crystal & space group & system & functional & remark & surface energy [J/m²] \\
\hline
γ-molybdenum monocarbide & P-6m2 & (11-20)-oriented surface, film 10.2 angstroms in thickness & rSCAN & doubtful: it includes the strain energy of another functional's geometry & 3.53 \\
TaZrN2 & P-6m2 & (11-20)-oriented surface, film 9.2 angstroms in thickness & PBE & - & 2.29 \\
zinc-blende aluminium phosphide & - & (110)-oriented surface, film 5.8 angstroms in thickness & SevenNet-l3i5 (machine-learned potential) & - & 0.95 \\
KSbSe2 & P2/c & (001)-oriented surface, film 12.5 angstroms in thickness & PET-MAD-S 1.6 (machine-learned potential) & - & 0.15 \\
InKTe2 & I4/mcm & (101)-oriented surface, film 5.7 angstroms in thickness & AM05 & - & 0.14 \\
Ga3Ge2 & R-3m & (10-11) surface, 10.5 Å film & PET-OMAD-S (machine-learned potential) & - & 0.43 \\
L12 PtFe3 & - & (111)-oriented surface, film 4.2 angstroms in thickness & r2SCAN & doubtful: it includes the strain energy of another functional's geometry & 1.96 \\
rock-salt ZrN & Fm-3m & (001) surface, 13.7 Å film & PW91 & doubtful: it includes the strain energy of another functional's geometry & 1.41 \\
Pd2SrAs2 & P4/nmm & (100)-oriented surface, film 9.0 angstroms in thickness & WC & doubtful: it includes the strain energy of another functional's geometry & 0.96 \\
MoCo2B4 & Immm & (001) surface, 6.2 Å film & PET-OMat-S (machine-learned potential) & - & 2.30 \\
Ga2InP2As & Imm2 & (010)-oriented surface, film 8.0 angstroms in thickness & PBEsol+D3(BJ) & doubtful: it includes the strain energy of another functional's geometry & 0.99 \\
Co3La2 & Cmce & (110)-oriented surface, film 6.4 angstroms in thickness & MACE-MPA-0 (machine-learned potential) & - & 1.05 \\
Sc2Pt3Si2 & Pbam & (010) surface, 13.1 Å film & LDA & doubtful: it includes the strain energy of another functional's geometry & 2.08 \\
CeAg2As2 & P-3m1 & (11-20)-oriented surface, film 4.4 angstroms in thickness & PBE & - & 0.72 \\
osmium & P6_3/mmc & (10-10)-oriented surface, film 9.4 angstroms in thickness & r2SCAN & doubtful: it includes the strain energy of another functional's geometry & 3.72 \\
HZO & Pmmn & (010)-oriented surface, film 5.4 angstroms in thickness & LDA & doubtful: it includes the strain energy of another functional's geometry & 2.26 \\
Sn4CuAu3 & C2/m & (100)-oriented surface, film 5.4 angstroms in thickness & LDA & doubtful: it includes the strain energy of another functional's geometry & 1.30 \\
TaVC2 & R-3m & (10-10)-oriented surface, film 4.4 angstroms in thickness & rev-vdW-DF2 & doubtful: it includes the strain energy of another functional's geometry & 4.02 \\
Sn2GeSTe2 & P3m1 & (11-20)-oriented surface, film 4.2 angstroms in thickness & MACE-MPA-0 (machine-learned potential) & - & 0.12 \\
Ge2SeTe & Cm & (010) surface, 10.1 Å film & CHGNet 0.3.0 (machine-learned potential) & - & 0.15 \\
AlScN2 & R-3m & (11-20)-oriented surface, film 9.2 angstroms in thickness & SCAN & doubtful: it includes the strain energy of another functional's geometry & 2.81 \\
marcasite-type ruthenium diarsenide & Pnnm & (010)-oriented surface, film 9.3 angstroms in thickness & PBEsol & - & 1.61 \\
monoclinic sodium hydroxide & P2_1/m & (010)-oriented surface, film 8.4 angstroms in thickness & PBE+D3 & doubtful: it includes the strain energy of another functional's geometry & 0.69 \\
BiCuAu & P4/nmm & (100)-oriented surface, film 6.3 angstroms in thickness & PBEsol & - & 0.85 \\